[hybrid DFT (HSE06)] In4Al4As5Sb3 (space group Cm, #8), neutral Sb antisite on the In site (site 3 of 4), supercell of 32 atoms: calculated E_gap (HOMO-LUMO) = 0.000 eV
[DFT (r2SCAN)] Ag6ZrSnSe8 (space group Amm2, #38): volume = 27.3 Å³ per atom
[DFT (PBEsol)] LaYOs4 (space group F-43m), Sr substituting for Y, 1 in 4: electronic DOS in a window of about ±0.4 eV centered on the Fermi energy = 1.109 states/eV per atom
[mBEEF] Ta3WSe8 (space group Cm, #8), neutral Se vacancy defect (site 8 of 8), 36-atom supercell, referenced to the pure elements (remark: doubtful: it includes the strain energy of another functional's geometry): formation enthalpy = 1.86 eV